DFT results

A lanthanum atom occupying a silicon lattice site (La<sub>Si</sub>) in alpha-Si<sub>3</sub>N<sub>4</sub> (P31c) (Wyckoff position 6c, coordinated by 4 N at an average distance of 1.74 Å) was studied in r2SCAN (remark: this charge state isn't settled), where its shortest La–N bond length, q = +3 equals 2.33 Å, its displacement of La from the lattice site in charge state +3 equals 2.26 Å, its shortest La–N bond length, q = +2 equals 2.33 Å, its displacement of La from the lattice site in charge state +2 equals 2.24 Å, its shortest La–N bond length, q = 0 equals 2.35 Å and its displacement of La from the lattice site in charge state 0 equals 2.21 Å.

La on B's site in BN (F-43m) was studied in HSE06, where its shortest La–N bond length, q = +2 equals 1.88 Å, its displacement of La from the lattice site in charge state +2 equals 0.34 Å, its shortest La–N bond length, q = +1 equals 1.96 Å, its displacement of La from the lattice site in charge state +1 equals 0.20 Å, its shortest La–N bond length, q = 0 equals 2.03 Å and its displacement of La from the lattice site in charge state 0 equals 0.02 Å.

Within DD-RSH-CAM, a lanthanum atom occupying a tantalum lattice site (La<sub>Ta</sub>) in orthorhombic Ta<sub>3</sub>N<sub>5</sub> (Cmcm) (8f position, CN = 6 (N), average neighbour distance 2.09 Å) is found to have a shortest La–N bond length, q = +4 of 2.18 Å, a displacement of La from the lattice site in charge state +4 of 1.74 Å, a shortest La–N bond length, q = 0 of 2.34 Å, a displacement of La from the lattice site in charge state 0 of 0.52 Å, a shortest La–N bond length, q = -2 of 2.19 Å and a displacement of La from the lattice site in charge state -2 of 0.28 Å.

A lanthanum atom occupying a boron lattice site (La<sub>B</sub>) in monoclinic Al<sub>7</sub>BN<sub>8</sub> (Cm) (ordered phase of the alloy) was studied in r2SCAN, where its shortest La–N bond length, q = +1 equals 2.29 Å, its displacement of La from the lattice site in charge state +1 equals 0.09 Å, its shortest La–N bond length, q = 0 equals 2.30 Å and its displacement of La from the lattice site in charge state 0 equals 0.11 Å.

Within HSE06, La on Sc's site in ScAl7N8 (Cm) (an ordered alloy) is found to have a shortest La–N bond length, q = +2 of 2.20 Å, a displacement of La from the lattice site in charge state +2 of 0.17 Å, a shortest La–N bond length, q = +1 of 2.22 Å and a displacement of La from the lattice site in charge state +1 of 0.18 Å.

Within r2SCAN, a lanthanum atom occupying an aluminum lattice site (La<sub>Al</sub>) in monoclinic YAl<sub>3</sub>N<sub>4</sub> (Cm) (ordered compound, not a random alloy, Wyckoff site 2a, 4 × N at d<sub>avg</sub> = 1.96 Å) is found to have a shortest La–N bond length, q = 0 of 2.33 Å and a displacement of La from the lattice site in charge state 0 of 0.05 Å.